First-principles data

- amorphous InGaZnO4 (cooled at 3 K/ps), O atom (bonded to 2 In and 1 Ga at 1.81 to 2.13 Å), defect-free, quenched sample 7: r2SCAN with semicore states (remark: such values missed their lab check; a learned potential made the glass) quadrupole coupling C_Q of ¹⁷O 4.74 MHz